Computed values

| crystal | symmetry | theory | result |
|---|---|---|---|
| MnPtAuZn | P4mm | r2SCAN meta-GGA | Mn 3d PDOS per atom integrated over occupied states 5.5; mean energy of the filled manganese 3d states measured from the Fermi level -3.58 eV; Pt 5d PDOS per atom integrated over occupied states 9.2; mean energy of the filled platinum 5d states measured from the Fermi level -3.85 eV; Au 5d PDOS per atom integrated over occupied states 9.7; mean energy of the filled gold 5d states measured from the Fermi level -5.27 eV |
| RbNaNi2Cl8 | R-3 | r2SCAN+U+rVV10 | energy above hull (E_hull) 177 meV/atom; volumetric mass density 2.73 g/cm³ |
| C11H17Br2InN4OS | P-1 | r2SCAN+rVV10 | mean Bader effective charge Q_B of N -1.05 e; mean Bader effective charge Q_B of H 0.09 e; mean Bader effective charge Q_B of In 1.65 e; mean Bader effective charge Q_B of C 0.34 e; mean Bader effective charge Q_B of O -1.20 e; mean Bader effective charge Q_B of S -0.27 e |
| NiP2Se6 | C2 | r2SCAN+rVV10 | first-neighbor distance r(P–P) 2.17 angstrom; closest P–Se contact distance 2.20 angstrom; closest Ni–Se contact distance 2.42 angstrom |
| KNa2CuBr4 | Cmcm | r2SCAN+rVV10 | closest Cu–Br contact distance 2.44 angstrom; closest Na–Br contact distance 2.88 angstrom; closest K–Br contact distance 3.28 angstrom |
| FrLiPo | P4/nmm | HSE06 hybrid DFT | calculated VBM–CBM gap 1.87 eV |
| K2NaInF6 | Fm-3m | r2SCAN meta-GGA | K_0 46 GPa |
| Mg6InGa5 | Immm | r2SCAN meta-GGA | closest Mg–Ga contact distance 2.88 angstrom; closest In–Ga contact distance 3.04 angstrom |